Simulation summary

SrTiO3 (P4mm), neutral Sr-site vacancy (VSr), calculated in a cell of 40 atoms
functional: PW91
remark: doubtful: the moment doesn't fit the electron count, so bands are partly filled on this k-mesh
net magnetic moment of the simulation cell (spin only): 1.471 Bohr magnetons
largest single-site spin moment (m_max): 0.051 Bohr magnetons

Al3GaN4 (Pm-3m), neutral Ga-site vacancy (VGa), calculated in a cell of 32 atoms
functional: LDA
remark: doubtful: the moment doesn't fit the electron count, so bands are partly filled on this k-mesh
net magnetic moment of the simulation cell (spin only): 0.807 Bohr magnetons
largest single-site spin moment (m_max): 0.074 Bohr magnetons

ZrTi3O8 (C222), N substituting for O (site 2 of 3), 1 in 24
functional: PBE
net magnetic moment of the simulation cell (spin only): 1 Bohr magnetons
largest single-site spin moment (m_max): 0.543 Bohr magnetons

Li2TaNbO6 (R-3), Ti substituting for Nb (TiNb), substituted fraction x = 1/4
functional: PBEsol
remark: doubtful: the moment doesn't fit the electron count, so bands are partly filled on this k-mesh
net magnetic moment of the simulation cell (spin only): 0.530 Bohr magnetons
largest single-site spin moment (m_max): 0.033 Bohr magnetons